Calculations on AlBN<sub>2</sub> in P-4m2 with DFT (PBE) yield a theoretical band gap of 3.08 eV.